According to DFT (PBEsol), AuMg5 (space group P-62m) has an energy of formation of -0.2 eV/atom.
At the optB86b-vdW level, AlB3Sb3As (space group Cm) (remark: doubtful: it includes the strain energy of another functional's geometry) shows an energy of formation of 0.3 eV/atom.
According to PET-MAD-S 1.6+D3(BJ) (machine-learned potential), Cd4Cl3FAt4 (space group I-42m) has an energy of formation of -1.0 eV/atom.
According to SCAN+rVV10, Cu2VTe4 (space group P-42m) has an energy of formation of -0.1 eV/atom.
According to GAM, Ba3Sr3As2PBr3 (space group Cm) (remark: doubtful: it includes the strain energy of another functional's geometry) has an energy of formation of -1.3 eV/atom.
At the DFT-LDA level, Ca2CuAuZn4Sn2 (space group Amm2) (remark: doubtful: it includes the strain energy of another functional's geometry) shows an energy of formation of -0.4 eV/atom.
At the SevenNet-l3i5+D3(BJ) (machine-learned potential) level, ScCuSSe (space group C2/m) shows an energy of formation of -1.3 eV/atom.
According to DFT (PBEsol), FrK2I2Br (space group Cm) has an energy of formation of -1.7 eV/atom.